At the r2SCAN meta-GGA level, the (041) facet of Mn4 Si2 Tm1 in Cmmm, No. 65 shows a work function of 3.92 eV.

At the r2SCAN meta-GGA level, the (031) surface of YCoNi in Imma shows a work function of 3.30 eV.

According to r2SCAN meta-GGA, the (101̄2) facet of Al1 La1 Si2 in P3̄m1, No. 164 has a work function of 3.47 eV.

At the r2SCAN meta-GGA level, the (111) surface of IrSi2 in Fm-3m shows a work function of 5.09 eV.